Computed values

hydroxylated (101) face of α-cristobalite SiO₂ with 4.9 OH nm⁻² present as single silanols, band of the Si-O stretch of OH bonded to Si (mixed with the bend of OH bonded to Si; motion of the slab's own bonds; the highest in wavenumber of 3 such; one mode per cell) at the reacting site after the step O-HfBr3* + H → O-HfBr2* + HBr (earlier: HfBr4 binds at O-H and loses Br as HBr), 1.6 nm² cell; DFT (PBEsol) (remark: the product may have lower forms); mean length of the bonds involved in the stretch: 1.628 Å